Simulation summary

At the r2SCAN meta-GGA level, an Y-for-Hf substitution in monoclinic HfO2 (charge -1) shows a smallest eigenvalue of the on-site force-constant matrix of Y of 18.2 eV/Å², an on-site force constant of Y along the intermediate principal axis of 20.9 eV/Å² and an on-site spring constant k_max of yttrium in the direction of greatest stiffness of 22.0 eV/Å².
According to DFT (PBEsol), an Y-for-B substitution in cubic BAs (neutral, Y relaxed off the site, like an interstitial beside a vacancy) (remark: from a small supercell, whose images affect the defect strongly) has a smallest eigenvalue of the on-site force-constant matrix of Y of 7.6 eV/Å², an on-site force constant of Y along the intermediate principal axis of 22.6 eV/Å² and an on-site spring constant k_max of yttrium in the direction of greatest stiffness of 22.6 eV/Å².
According to HSE06 hybrid DFT, an Y-for-In substitution in ZB InP (neutral) has an on-site IFC of Y (isotropic) of 9.9 eV/Å².
At the HSE06 hybrid DFT level, Y on a lattice site in α-Ge (charge -1, Y relaxed off the site) (remark: from a small supercell, whose images affect the defect strongly; rough, as an atom is too loosely held to be harmonic) shows a smallest eigenvalue of the on-site force-constant matrix of Y of 4.2 eV/Å², an on-site force constant of Y along the intermediate principal axis of 4.2 eV/Å² and an on-site spring constant k_max of yttrium in the direction of greatest stiffness of 10.3 eV/Å².
According to DFT (PBEsol), an Y-for-Si substitution in beta-Si3N4 in P6_3/m (charge -1) (remark: its small supercell probably lowers the symmetry) has a smallest eigenvalue of the on-site force-constant matrix of Y of 19.7 eV/Å², an on-site force constant of Y along the intermediate principal axis of 24.4 eV/Å² and an on-site spring constant k_max of yttrium in the direction of greatest stiffness of 30.3 eV/Å².
At the DFT (PBEsol) level, an Y-for-Zn substitution in GaInZnO4 in R3m (ordered model, charge +1) (remark: its small supercell probably lowers the symmetry) shows a smallest eigenvalue of the on-site force-constant matrix of Y of 17.6 eV/Å², an on-site force constant of Y along the intermediate principal axis of 17.7 eV/Å² and an on-site spring constant k_max of yttrium in the direction of greatest stiffness of 21.2 eV/Å².
At the r2SCAN meta-GGA level, an Y-for-Al substitution in zinc-blende AlP (neutral) shows an on-site IFC of Y (isotropic) of 11.0 eV/Å².
According to HSE06 hybrid DFT, Y on Ga's site in zinc-blende GaP in F-43m (neutral) (remark: from a small supercell, whose images affect the defect strongly) has an on-site IFC of Y (isotropic) of 11.4 eV/Å².
According to HSE06 hybrid DFT, Y on Si's site in diamond cubic Si in Fd-3m (charge -1, Y relaxed off the site) (remark: from a small supercell, whose images affect the defect strongly; rough, as an atom is too loosely held to be harmonic) has a smallest eigenvalue of the on-site force-constant matrix of Y of 4.9 eV/Å², an on-site force constant of Y along the intermediate principal axis of 4.9 eV/Å² and an on-site spring constant k_max of yttrium in the direction of greatest stiffness of 11.9 eV/Å².
According to r2SCAN meta-GGA, an Y-for-B substitution in c-BN (neutral) has an on-site IFC of Y (isotropic) of 37.9 eV/Å².
According to DFT (PBEsol), Y on In's site in bixbyite In2O3 in Ia-3 (C2-symmetric In site, neutral) has a smallest eigenvalue of the on-site force-constant matrix of Y of 13.7 eV/Å², an on-site force constant of Y along the intermediate principal axis of 16.4 eV/Å² and an on-site spring constant k_max of yttrium in the direction of greatest stiffness of 17.9 eV/Å².
According to DFT (PBEsol), an Y-for-Ge substitution in argutite (GeO2) (charge -1) (remark: rough, as an atom is too loosely held to be harmonic) has a smallest eigenvalue of the on-site force-constant matrix of Y of 13.1 eV/Å², an on-site force constant of Y along the intermediate principal axis of 24.3 eV/Å² and an on-site spring constant k_max of yttrium in the direction of greatest stiffness of 31.5 eV/Å².